crystal & case & theory & remark & length of the shortest ruthenium–ruthenium bond [Å] & longest Ru–Ru bond length [Å] & d(Ru–O_ads) [Å] & d(Ru–C_ads) [Å] \\
\hline
uncovered (0001) face of ruthenium & surface Ru atom (bonded to 9 Ru, and to O and C of the adsorbate; level with the adsorbate-free surface's top heavy atom) beside reacted tricarbonyl(2,3-dimethylbutadiene)ruthenium (split into C8H10O2Ru (on Ru) and CO (on Ru)), surface coverage 0.99 nm⁻² & r2SCAN+rVV10 & other products may be lower & 2.58 & 2.79 & 2.17 & 2.36 \\